First-principles data

RbK(OH)Cl [P21/m] | DFT (r2SCAN) | magnitude of the Cl quadrupole coupling constant: 1.03 MHz | highest zero-field quadrupole resonance frequency of the Cl nuclei: 0.534 MHz
F₁₂K₄Mg₃Na [Im3̄m] | DFT (r2SCAN) | first-neighbor distance r(Mg–F): 1.90 angstrom | first-neighbor distance r(Na–F): 2.16 angstrom | first-neighbor distance r(K–F): 2.87 angstrom
NiP₄Tc₃ [Pm] | DFT (r2SCAN) | ε2 at 3 eV excluding the intraband (Drude) term: 15 | ε2 at 5 eV excluding the intraband (Drude) term: 15
LiNaSe₂Sn [C2/m] | r2SCAN+rVV10 | E_hull: 67 meV per atom | energy of cohesion: 3.27 eV/atom | mass density: 3.99 g/cm^3 | formation energy E_f calculated with spin–orbit coupling (SOC): -0.939 eV/atom
O₄PaU [I4₁/amd] | hybrid DFT (HSE06) | computed Eg (direct): 0.61 eV
Ba2AlRuO6 [R-3m] | DFT (r2SCAN) | average Bader volume per Ba atom: 21.3 Å3 | average Bader volume per Al atom: 3.2 Å3 | average Bader volume per Ru atom: 9.7 Å3 | average Bader volume per O atom: 12.5 Å3
Au3InSn2 [I4/mmm] | DFT (r2SCAN) | reflectivity for light of wavelength 450 nm: 86 % | reflectivity for light of wavelength 550 nm: 86 % | reflectivity for light of wavelength 633 nm: 83 % | reflectivity for light of wavelength 650 nm: 82 %
RuSb [Pnma] | DFT (r2SCAN) | bare Drude plasma energy: 3.79 eV | lowest principal unscreened plasma frequency: 3.13 eV | opaque-surface solar absorptance α_sol: 53 % | T_vis of a 10 nm film: 27 % | absorptive part ε2 of the interband dielectric function averaged from 800 to 2500 nm: 16
Sc5MgZn3 [P63/mcm] | DFT (r2SCAN) | ε2 at 3 eV excluding the intraband (Drude) term: 9.8 | ε2 at 5 eV excluding the intraband (Drude) term: 6.0
Cu₄YZn₈ [I4/mmm] | DFT (r2SCAN) | n(Y 4d) per atom summed over filled states: 2.9 | centre of gravity of the occupied Y 4d states with respect to the Fermi energy: -2.22 eV | n(Cu 3d) per atom summed over filled states: 9.8 | centre of gravity of the occupied Cu 3d states with respect to the Fermi energy: -3.35 eV | n(Zn 3d) per atom summed over filled states: 10 | centre of gravity of the occupied Zn 3d states with respect to the Fermi energy: -7.54 eV
Ga₂InZn₂ [P4/mbm] | DFT (r2SCAN) | nearest-neighbour Zn–Zn distance: 2.66 angstrom | first-neighbor distance r(Zn–Ga): 2.70 angstrom | nearest-neighbour In–In distance: 3.06 angstrom
AgMgRbS₂ [Cmme] | r2SCAN+rVV10 shifted to the HSE06 gap | refractive index along the a axis at 589 nm: 2.20 | refractive index along the b axis at 589 nm: 2.14 | refractive index nc at 589 nm: 2.21
MoNaO₆P [P2₁/c] | r2SCAN shifted to the HSE06 gap | refractive index in the long-wavelength limit: 1.87 | electronic dielectric constant: 3.51 | n(589 nm): 1.92 | birefringence in the long-wavelength limit: 0.095 | birefringence at 589 nm: 0.098 | νd: 25
CCoMoSi₂Y₂ [Cm] | DFT (r2SCAN) | partial DOS of Y 4d states at EF per eV and Y atom: 0.71 | partial DOS of Mo 4d states at EF per eV and Mo atom: 1.07 | partial DOS of Co 3d states at EF per eV and Co atom: 0.92 | partial DOS of Si 3p states at EF per eV and Si atom: 0.20 | partial DOS of C 2p states at EF per eV and C atom: 0.18
FrOCN [Ima2] | hybrid DFT (HSE06) | computed Eg (direct): 5.46 eV | computed Eg (with SOC): 5.33 eV | computed lowest direct energy gap with spin–orbit effects: 5.33 eV
AcPtH2 [R-3m] | DFT (r2SCAN) | ρλ figure of merit along the worst transport axis: 18.3 ×10⁻¹⁶ Ω m²
TlPb2YCl8 [P2/m] | r2SCAN+rVV10 | DOS effective mass md* of the conduction band: 1.3 m0 | effective density of states at the conduction band edge at 300 K: 3.6e+19 cm⁻³ | energy separation to the next conduction band: 0.39 eV | effective mass of holes: 1.4 m0 | hole density-of-states effective mass: 2.7 m0 | effective valence band density of states (300 K): 1.1e+20 cm⁻³
Sr3Ni4Al2 [C2/m] | DFT (r2SCAN) | partial DOS of Sr 4d states at EF per eV and Sr atom: 0.38 | partial DOS of Ni 3d states at EF per eV and Ni atom: 0.48 | partial DOS of Al 3p states at EF per eV and Al atom: 0.63
Th(SeO3)(SeO4) [P21/c] | DFT (r2SCAN) | hole effective mass perpendicular to the bc plane: 10 m0 | hole effective mass along [001]: 13 m0 | effective mass of holes in the b direction: 15 m0
CCl₃F [Pbca] | r2SCAN+rVV10 | E(VB) − E(VB−1): 0.00 eV
GaGeLa₂ [Amm2] | DFT (r2SCAN) | ε2 at 0.5 eV excluding the intraband (Drude) term: 13 | ε2 at 0.75 eV excluding the intraband (Drude) term: 12 | ε2 at 1 eV excluding the intraband (Drude) term: 18 | ε2 at 1.25 eV excluding the intraband (Drude) term: 21 | ε2 at 1.5 eV excluding the intraband (Drude) term: 17 | ε2 at 2 eV excluding the intraband (Drude) term: 18
O₁₂Pu₃Rb₅ [P6̄2m] | hybrid DFT (HSE06) | computed energy band gap: 0.0 eV
Ge₃Li₈Zn₂ [R3̄c] | DFT (r2SCAN) | reflectance dip wavelength: 420 nm | reflectance at the dip: 48 %
Ag2ZrS3 [C2/m] | DFT (r2SCAN) | elastic tensor component C11: 105 GPa | elastic tensor component C12: 45.9 GPa | elastic tensor component C13: 35.4 GPa | elastic tensor component C22: 89.3 GPa | elastic tensor component C23: 28.1 GPa | elastic tensor component C33: 50.0 GPa